First-principles data

| Formula | Symmetry | Case | Theory | Result |
|---|---|---|---|---|
| ZrNb2C2 | R-3m | spin-orbit: if heavy | r²SCAN | 300 K resistivity of 8-nm-wide square nanowires from r2SCAN, corrected for spin-orbit interaction where applicable 40.3 μΩ-cm |
| CrVO4-type gallium(III) phosphate | No. 63 | - | Boltzmann equation in the hybrid HSE06 | proportion of κ<sub>lat</sub> carried by interband phonon tunnelling at 300 K in HSE06 4.72 %; ratio of largest to smallest principal lattice thermal conductivity at 300 K from the phonon Boltzmann equation at the HSE06 level 1.53; lowest directional lattice thermal conductivity at 300 K from the Boltzmann transport equation with HSE06 5.21 W/m·K; mean fractional phonon linewidth ⟨Γ/ω⟩ at T = 300 K from HSE06 2.7 %; average lattice thermal conductivity at 300 K from the Boltzmann transport equation (HSE06) 7.00 W/m·K |